zinc-blende GaAs (F-43m), Se on As's site next to Sn on Ga's site, charge 0, atom: Sn with 3 As at 2.68 to 2.69 Å and 1 Se at 3.17 Å, part of the defect by HSE06 ΔSCF on r2SCAN geometries (remark: such values missed their lab check, which had only other elements; one k-point can split like atoms by about 0.3 eV) → core-level Sn 3d binding-energy shift (relative to Sn on Ga's site at charge +1) -1.33 eV
CuAu-type InGaAs2, pair made of zinc substituting for gallium and tin substituting for indium, In and Ga in alternate (001) planes (the real alloy is mostly random), charge 0, atom: Sn with 4 As at 2.60 to 2.63 Å, part of the defect by r2SCAN ΔSCF (remark: such values missed their lab check, which had only other elements; one k-point can split like atoms by about 0.3 eV) → core-level Sn 3d binding-energy shift (relative to Sn on In's site at charge +1) -0.25 eV, initial-state part of the Sn 3d shift (relative to Sn on In's site at charge +1) -0.25 eV, final-state (screening) part of the Sn 3d shift (relative to Sn on In's site at charge +1) 0.00 eV
diamond cubic Si (Fd-3m), Pt on Si's site next to Sn on Si's site, charge 0, atom: Sn with 3 Si at 2.56 Å and 1 Pt at 2.58 Å, part of the defect by r2SCAN ΔSCF (remark: such values missed their lab check, which had only other elements; the ground state's spin is unsure; one k-point can split like atoms by about 0.3 eV) → core-level Sn 3d binding-energy shift (relative to Sn on Si's site at charge 0) 0.23 eV, initial-state part of the Sn 3d shift (relative to Sn on Si's site at charge 0) 0.27 eV, final-state (screening) part of the Sn 3d shift (relative to Sn on Si's site at charge 0) -0.04 eV
monoclinic HfO2 (P21/c), Sn on Hf's site next to interstitial Li, charge +1, atom: Sn with 7 O at 2.05 to 2.53 Å and 1 Li at 2.41 Å, part of the defect by HSE06 ΔSCF on r2SCAN geometries (remark: such values missed their lab check, which had only other elements) → core-level Sn 3d binding-energy shift (relative to Sn on Hf's site at charge 0) 0.25 eV